Calculated properties

With DFT (PBEsol), we obtain for PtRh$_2$Ni$_3$Al$_6$ (Pmm2) (under biaxial strain of +1.5% in the (100) plane) a longest distance from Rh to its first shell of neighbours of 3.095 Å and a strain normal to the (100) plane of -1.633 %.
Calculations on LuRhCo (Imma) with DFT (PBEsol) yield a longest distance from Rh to its first shell of neighbours of 3.021 Å.
Calculations on RhIrO$_4$ (Cmmm) (uniaxial strain ∥ [001]: +0.8%) with DFT (PBEsol) yield a longest distance from Rh to its first shell of neighbours of 1.988 Å and a mean transverse strain of -0.275 %.
Calculations on RhPtO4 (Pmmm) (-1.2% biaxial strain in the (001) plane) with DFT (PBE) yield a longest distance from Rh to its first shell of neighbours of 2.006 Å and a strain normal to the (001) plane of 0.708 %.
Calculations on Ta$_3$Ru$_2$Rh$_2$Co$_5$ (Pmm2) (under biaxial strain of -1.5% in the (001) plane) with DFT (PBE) yield a longest distance from Rh to its first shell of neighbours of 2.704 Å and a strain normal to the (001) plane of 1.599 %.
Calculations on RuRh (P2/m) (under biaxial strain of +1.5% in the (010) plane) with DFT (PBE) yield a longest distance from Rh to its first shell of neighbours of 2.803 Å and a strain normal to the (010) plane of -0.905 %.
With DFT (PBEsol), we obtain for IrRh$_2$Al$_3$ (C2/m) (under biaxial strain of -3.6% in the (001) plane) a longest distance from Rh to its first shell of neighbours of 2.602 Å and a strain normal to the (001) plane of 2.705 %.
Calculations on Ru$_3$Rh$_2$NiAl$_6$ (Immm) with DFT (PBE) yield a longest distance from Rh to its first shell of neighbours of 2.587 Å.
With DFT (PBE), we obtain for CaZrRh2In10 (Pmmm) (-1.2% uniaxial strain along [001]) a longest distance from Rh to its first shell of neighbours of 2.783 Å and a mean transverse strain of 0.340 %.